crystal  case  method  remark  adsorption energy before reaction (negative if bound) [eV]  reaction energy (from the separated reactants to the separated products) [eV]  reaction energy (from the separated reactants to the adsorbed products, before desorption) [eV]  desorption energy of the gaseous product [eV]
amorphous SiO2 with 1.4 free OH per nm²  etch step (*O)Si(OH)3 + H2O(g) → *OH + Si(OH)4(g) (H2O breaking the last Si-O back bond; once the site has reacted with 2 H2O), at the Si that starts bonded to O at 1.61, O at 1.63, O at 1.63 and O at 1.63 Å, whose 1.63 Å bond breaks, 1.45 nm² cell  r2SCAN+rVV10  not checked against measurements; one patch of a glass that a learned potential made; one site of one small amorphous model; the reference surface relaxed to a lower form; the surface is metastable, as it has a lower form  -0.69  0.99  -0.28  1.26
Ge(111):H  reaction Si2Cl6(g) + H* → SiCl3* + SiHCl3(g) (exchange with a surface group; the two bonds swap partners) at a surface Ge atom, surface supercell of 1.25 nm²  r2SCAN+rVV10  not checked against measurements  -0.32  -0.60  -0.91  0.30